Q: What does ωB97M-V//PBE0-D3(BJ) give for the gas-phase reaction BMe2(acac) → BMe2 + acac (acac: acetylacetonato) (remark: not checked against measurements)?
A: The BDE at 298 K is 553.5 kJ/mol, the reaction free energy at 298 K and 1 bar is 485 kJ/mol, the reaction free energy at 500 K and 1 bar is 439 kJ/mol and the reaction free energy at 700 K and 1 bar is 393 kJ/mol.